Simulation summary

r2SCAN gives intermetallic MoFeNi$_{2}$ in I4/mmm a Mo 4d PDOS at E$_{F}$ (states/eV/Mo atom) of 0.91, a Fe 3d PDOS at E$_{F}$ (states/eV/Fe atom) of 0.66 and a Ni 3d PDOS at E$_{F}$ (states/eV/Ni atom) of 0.47.
r2SCAN gives intermetallic HfPd$_{2}$Au in P4/mmm a Hf 5d PDOS at E$_{F}$ (states/eV/Hf atom) of 0.49, a Pd 4d PDOS at E$_{F}$ (states/eV/Pd atom) of 0.10 and an Au 5d PDOS at E$_{F}$ (states/eV/Au atom) of 0.041.
r2SCAN gives Nb2Rh5Ga in Pbam a Nb 4d PDOS at E$_{F}$ (states/eV/Nb atom) of 0.23, a Rh 4d PDOS at E$_{F}$ (states/eV/Rh atom) of 0.16, a Ga 4s PDOS at E$_{F}$ (states/eV/Ga atom) of 0.016 and a Ga 4p PDOS at E$_{F}$ (states/eV/Ga atom) of 0.074.
r2SCAN+rVV10 gives Ba2Y3Te6 in C2/m a Ba 5d PDOS at E$_{F}$ (states/eV/Ba atom) of 0.40, an Y 4d PDOS at E$_{F}$ (states/eV/Y atom) of 0.69, a Te 5s PDOS at E$_{F}$ (states/eV/Te atom) of 0.002 and a Te 5p PDOS at E$_{F}$ (states/eV/Te atom) of 0.041.
r2SCAN predicts that lanthanum platinum zinc germanide (La$_{3}$Pt$_{2}$Zn$_{2}$Ge$_{4}$) in Immm has a La 5d PDOS at E$_{F}$ (states/eV/La atom) of 0.58, a La 4f PDOS at E$_{F}$ (states/eV/La atom) of 0.071, a Pt 5d PDOS at E$_{F}$ (states/eV/Pt atom) of 0.22, a Zn 3d PDOS at E$_{F}$ (states/eV/Zn atom) of 0.007, a Ge 4s PDOS at E$_{F}$ (states/eV/Ge atom) of 0.010 and a Ge 4p PDOS at E$_{F}$ (states/eV/Ge atom) of 0.30.
r2SCAN+rVV10 gives BaZnSb2 in Pnma a Ba 5d PDOS at E$_{F}$ (states/eV/Ba atom) of 0.11, a Zn 3d PDOS at E$_{F}$ (states/eV/Zn atom) of 0.001, a Sb 5s PDOS at E$_{F}$ (states/eV/Sb atom) of 0.002 and a Sb 5p PDOS at E$_{F}$ (states/eV/Sb atom) of 0.078.
r2SCAN predicts that intermetallic LaYIrZn in F$\bar{4}$3m has a La 5d PDOS at E$_{F}$ (states/eV/La atom) of 0.61, a La 4f PDOS at E$_{F}$ (states/eV/La atom) of 0.078, an Y 4d PDOS at E$_{F}$ (states/eV/Y atom) of 0.42, an Ir 5d PDOS at E$_{F}$ (states/eV/Ir atom) of 0.31 and a Zn 3d PDOS at E$_{F}$ (states/eV/Zn atom) of 0.010.
r2SCAN predicts that cerium nickel beryllium silicide (Ce$_{2}$Ni$_{3}$BeSi$_{4}$) in P$\bar{4}$m2 has a Ce 5d PDOS at E$_{F}$ (states/eV/Ce atom) of 0.31, a Ce 4f PDOS at E$_{F}$ (states/eV/Ce atom) of 1.30, a Ni 3d PDOS at E$_{F}$ (states/eV/Ni atom) of 0.27 and a Si 3p PDOS at E$_{F}$ (states/eV/Si atom) of 0.19.